Calculated properties

Crystal & Space group & Functional & Remark & Bulk over shear modulus & Longitudinal sound speed [km/s] & Transverse sound speed [km/s] & Mean sound speed [km/s] & Debye temperature [K] & Minimum lattice thermal conductivity [W/(m K)] \\
\hline
intermetallic Mg$_{3}$Rh$_{5}$ & #65 & r2SCAN & metallic, and in good metals electrons carry most of the heat & 2.60 & 5.24 & 2.64 & 2.96 & 362 & 0.99 \\
intermetallic TiTa$_{3}$ & #225 & r2SCAN & metallic, and in good metals electrons carry most of the heat & 3.80 & 4.07 & 1.80 & 2.03 & 231 & 0.62 \\
spinel copper thiochromite & - & r2SCAN & metallic, and in good metals electrons carry most of the heat & 2.31 & 6.10 & 3.20 & 3.58 & 414 & 1.1 \\
phase Pi Al$_{3}$Si$_{2}$O$_{7}$(OH)$_{3}$ & - & r2SCAN & - & 1.49 & 8.99 & 5.35 & 5.93 & 862 & 2.6 \\